Computed values

Mg2HgTe3 (No. 44) / r2SCAN+rVV10 / bulk modulus 40 GPa